Simulation summary

According to r²SCAN + SOC, Ge7 Si25 (P1) (remark: The undoped crystal's own electrons and holes change the coefficient by 10 μV/K or more up to 10¹⁹ per cm³ at 900 K, and the second set's often at heavier doping and lower temperature too. Those values hang on the gap, and on giving electrons and holes the same relaxation time. r2SCAN usually makes a gap too narrow. HSE06 gives these bands a gap of 1.04 eV) has a S (undoped, highest-σ direction, 300 K) of -206 μV K⁻¹, an intrinsic thermopower along the second most conductive direction at 600 K of -44 μV K⁻¹, an intrinsic thermopower along the second most conductive direction at 900 K of 2 μV K⁻¹ and a zero-doping Seebeck coefficient at 900 K in the third most conductive principal direction of 8 μV K⁻¹.
At the r²SCAN + SOC level, MgMoN2 (P63/mmc) (remark: The undoped crystal's own electrons and holes change the coefficient by 10 μV/K or more up to 10¹⁸ per cm³ at 900 K, and the second set's often at heavier doping and lower temperature too. Those values hang on the gap, and on giving electrons and holes the same relaxation time. r2SCAN usually makes a gap too narrow. HSE06 gives these bands a gap of 1.24 eV) shows an intrinsic Seebeck coefficient along the a axis at 600 K of 12 μV K⁻¹ and an intrinsic Seebeck coefficient along the a axis at 900 K of 2 μV K⁻¹.
According to HSE06 + SOC, high-pressure orthorhombic FeP₄ has an intrinsic thermopower at 900 K of -166 μV K⁻¹.
At the HSE06 + SOC level, Ba1 Si1 Zn1 (P6₃/mmc) shows an intrinsic thermopower at 600 K of 0 μV K⁻¹ and an intrinsic thermopower at 900 K of 0 μV K⁻¹.
At the r²SCAN + SOC level, As1 Cu1 Hf1 Si1 (P4/nmm) (remark: The undoped crystal's own electrons and holes change the coefficient by 10 μV/K or more up to 10²¹ per cm³ at 300 K, up to 10²¹ at 600 K and up to 10²¹ at 900 K, and the second set's often at heavier doping and lower temperature too. Those values, of which some even have their sign reversed, hang on the overlap, and on giving electrons and holes the same relaxation time. r2SCAN can close a real gap) shows an intrinsic thermopower at 300 K of -5 μV K⁻¹.
According to HSE06 + SOC, HfGeTe4 (Cmc21) has an intrinsic Seebeck coefficient along the a axis at 300 K of -290 μV K⁻¹.
According to r²SCAN + SOC, TaO2 (I41/a) (remark: The undoped crystal's own electrons and holes change the coefficient by 10 μV/K or more up to 10¹⁸ per cm³ at 300 K, up to 10²⁰ at 600 K and up to 10²⁰ at 900 K, and the second set's often at heavier doping and lower temperature too. Those values, of which some even have their sign reversed, hang on the gap, and on giving electrons and holes the same relaxation time. r2SCAN usually makes a gap too narrow. HSE06 gives these bands a gap of 1.07 eV) has a Sc (undoped, 300 K) of 47 μV K⁻¹ and a Sc (undoped, 600 K) of 16 μV K⁻¹.
According to HSE06 + SOC, Cu2 S1 Se1 Te1 Zr1 (C2/m) has a zero-doping Seebeck coefficient at 300 K in the third most conductive principal direction of -750 μV K⁻¹.
According to HSE06 + SOC, LiB6C (Amm2) has an intrinsic thermopower at 900 K of -342 μV K⁻¹.
According to HSE06 + SOC, Be1 Cu2 S4 Sn1 (I-42m) has a Sc (undoped, 600 K) of -114 μV K⁻¹.
At the HSE06 + SOC level, Se2 Te1 (P2₁) shows an intrinsic thermopower along the second most conductive direction at 900 K of -9 μV K⁻¹.
According to r²SCAN + SOC, CaYCuTe2Se (Cmcm) (remark: The undoped crystal's own electrons and holes change the coefficient by 10 μV/K or more up to 10¹⁹ per cm³ at 900 K, and the second set's often at heavier doping and lower temperature too. Those values hang on the gap, and on giving electrons and holes the same relaxation time. r2SCAN usually makes a gap too narrow. HSE06 gives these bands a gap of 1.01 eV) has an intrinsic thermopower at 300 K of 108 μV K⁻¹.